1. rhombohedral Ba$_{3}$MoWO$_{9}$ in R3c, No. 161: PET-OMAD-S (machine-learned potential) bulk elastic modulus 75 GPa
2. orthorhombic Sr$_{3}$Pd$_{2}$Al$_{9}$ in Immm, No. 71: PET-OMAD-S (machine-learned potential) bulk elastic modulus 58 GPa
3. triclinic Rb$_{2}$AlGaSe$_{3}$S in P1, No. 1: PET-MAD-S 1.6 (machine-learned potential) bulk elastic modulus 16 GPa
4. monoclinic MgCdZn$_{2}$Te$_{4}$ in Pm, No. 6: SevenNet-l3i5 (machine-learned potential) bulk elastic modulus 39 GPa
5. monoclinic Fe$_{2}$Ir in C2/m, No. 12: MACE-MPA-0 (machine-learned potential) bulk elastic modulus 179 GPa
6. rhombohedral Sc$_{2}$IrPt$_{3}$ in R-3m, No. 166: r2SCAN bulk elastic modulus 206 GPa
7. Zn5S4Se in I-4: SevenNet-0+D3(BJ) (machine-learned potential) bulk elastic modulus 74 GPa
8. rhombohedral Cs$_{3}$Rb$_{2}$AuSb$_{2}$ in R-3m, No. 166: r2SCAN bulk elastic modulus 16 GPa
9. trigonal Al$_{4}$P$_{3}$As in P3m1, No. 156: PBEsol bulk elastic modulus 83 GPa
10. hexagonal Y$_{6}$NiSi$_{2}$ in P-62m, No. 189: MACE-MPA-0 (machine-learned potential) bulk elastic modulus 61 GPa
11. monoclinic Ca$_{2}$BiF in P2$_{1}$/c, No. 14: PBEsol bulk elastic modulus 42 GPa
12. RhAu4 in I4/m: PBEsol bulk elastic modulus 193 GPa
13. monoclinic Fe$_{5}$Rh in C2/m, No. 12: MACE-MPA-0 (machine-learned potential) bulk elastic modulus 188 GPa
14. orthorhombic SrCo$_{2}$GeN in Cmcm, No. 63: PBEsol bulk elastic modulus 133 GPa
15. tetragonal Pd$_{4}$Ni$_{4}$Pt in I4/mmm, No. 139: PET-OMat-S (machine-learned potential) bulk elastic modulus 182 GPa
16. orthorhombic Ti$_{2}$AgAl$_{3}$ in Cmmm, No. 65: EAM (force field) (remark: doubtful: it relaxed to a cell whose proportions differ from the given one's by over 8%) bulk elastic modulus 70 GPa